Computed values

(110) MgF₂ surface, ligand transfer F* + B(CH3)3 → CH3* + BF(CH3)2, which hands CH3 to a top Mg atom (originally bonded to 5 F), 1.58 nm² slab cell; transition-state theory on HSE06-D3(BJ)//r²SCAN+rVV10 (remark: r2SCAN+rVV10 missed its lab check on barriers; a lower path may exist; the products lie above the transition state); base-10 logarithm of the forward rate constant in s⁻¹ at 150 °C, with the adsorbed state as the initial state: -13.4; base-10 logarithm of the forward rate constant in s⁻¹ at 250 °C, with the adsorbed state as the initial state: -8.3; base-10 logarithm of the forward rate constant in s⁻¹ at 350 °C, with the adsorbed state as the initial state: -4.8
AlN(10-10), with one NH2 on each top Al and one H on each top N, reaction N-AlMeCl* + NH2 → N-AlMe(NH2)* + Cl (ligand's substitution by a radical; following N-H* + AlMe2Cl → N-AlMeCl* + CH4; the grafted Al is bonded to one N and one NH2 of the surface), 0.93 nm² cell; transition-state theory on r²SCAN+rVV10 (remark: not checked against measurements; the products lie above the transition state); log_10 k(300 °C) for barrier crossing by the adsorbed reactant (k in s⁻¹): 3.5; log_10 k(400 °C) for barrier crossing by the adsorbed reactant (k in s⁻¹): 4.4
otherwise hydrogen-covered (0001) face of 4H-SiC with bilayer steps, reaction SiH2Cl* + H* → SiH2* + HCl(g) (elimination from an adsorbed fragment; the group's Cl leaves with the other site's H, and its Si atom bonds to that site) at an atom of a step's edge and a top atom bonded to it (C-SiH2Cl and Si-H), in-plane supercell area 2.62 nm²; transition-state theory on r²SCAN+rVV10 (remark: not checked against measurements; the reference surface relaxed to a lower form); log k (base 10, s⁻¹), 1100 °C: 4.0; log k (base 10, s⁻¹), 1350 °C: 5.6; log k (base 10, s⁻¹), 1600 °C: 6.8
α-cristobalite SiO2(101) with 4.9 single silanols per nm², reaction Si-O-H* + ZrCl4 → Si-O-ZrCl3* + HCl (next cycle's ligand exchange; following O-H* + SiCl4 → O-SiCl3* + HCl and then O-SiCl3* + H2O → O-SiCl2(OH)* + HCl and then O-SiCl2(OH)* + H2O → O-SiCl(OH)2* + HCl and then O-SiCl(OH)2* + H2O → O-Si(OH)3* + HCl; the grafted Si is bonded to one O of the surface), 1.63 nm² cell; transition-state theory on HSE06-D3(BJ)//r²SCAN+rVV10 (remark: r2SCAN+rVV10 missed its lab check on barriers); log_10 k(100 °C) for barrier crossing by the adsorbed reactant (k in s⁻¹): 2.5; log_10 k(200 °C) for barrier crossing by the adsorbed reactant (k in s⁻¹): 4.7; log_10 k(300 °C) for barrier crossing by the adsorbed reactant (k in s⁻¹): 6.2; log_10 k(400 °C) for barrier crossing by the adsorbed reactant (k in s⁻¹): 7.2
β-Si₃N₄(0001) functionalized with 6.0 NH₂ and 6.0 NH per square nanometer, reaction N-H* + ZrCp(NMe2)3 → N-Zr(NMe2)3* + CpH (first ligand exchange), A_cell = 1.50 nm²; transition-state theory on HSE06-D3(BJ)//r²SCAN+rVV10 (remark: r2SCAN+rVV10 missed its lab check on barriers; a higher saddle may lie on the way); log_10 k(100 °C) for barrier crossing by the adsorbed reactant (k in s⁻¹): -12.7; log_10 k(200 °C) for barrier crossing by the adsorbed reactant (k in s⁻¹): -7.2; log_10 k(300 °C) for barrier crossing by the adsorbed reactant (k in s⁻¹): -3.7; log_10 k(400 °C) for barrier crossing by the adsorbed reactant (k in s⁻¹): -1.2
otherwise clean adatom-terminated Ge(111)(2×2), reaction CH3* + H* → CH4(g) (recombinative desorption) at an adatom and the nearest rest atom (Ge-CH3 and Sn-H), in-plane supercell area 1.66 nm²; transition-state theory on r²SCAN+rVV10 (remark: this method missed its lab check on barriers); log k (base 10, s⁻¹), 300 °C: -5.2; log k (base 10, s⁻¹), 400 °C: -2.4; log k (base 10, s⁻¹), 500 °C: -0.4
OH/H-terminated Si(100)-(2×1) (one of each per dimer, all OH on the same side of the dimer row), reaction O-H* + O-SiH3* → (O)2SiH2* + H2 (later ligand exchange; following O-H* + SiH3(NiPr2) → O-SiH3* + HNiPr2; the grafted Si is bonded to one O of the surface), A_cell = 1.18 nm²; transition-state theory on HSE06-D3(BJ)//r²SCAN+rVV10 with a CCSD(T) cluster correction (remark: r2SCAN+rVV10 missed its lab check on barriers; may be largely strain); log10 of the first-order rate constant for barrier crossing in 1/s at 100 °C: -12.2; log10 of the first-order rate constant for barrier crossing in 1/s at 200 °C: -7.3; log10 of the first-order rate constant for barrier crossing in 1/s at 300 °C: -4.1; log10 of the first-order rate constant for barrier crossing in 1/s at 400 °C: -1.8
hydroxylated m-HfO₂(001) (7.6 bridging OH nm⁻²), reaction O-H* + MgCp2 → O-Mg(C5H5)* + CpH (first ligand exchange), in-plane supercell area 1.06 nm²; transition-state theory on r²SCAN+rVV10 (remark: this method missed its lab check on barriers; a higher saddle may lie on the way); base-10 logarithm of the rate constant (s⁻¹) at 100 °C, with the adsorbed state as the initial state: 9.7; base-10 logarithm of the rate constant (s⁻¹) at 200 °C, with the adsorbed state as the initial state: 10.3; base-10 logarithm of the rate constant (s⁻¹) at 300 °C, with the adsorbed state as the initial state: 10.7; base-10 logarithm of the rate constant (s⁻¹) at 400 °C, with the adsorbed state as the initial state: 11.0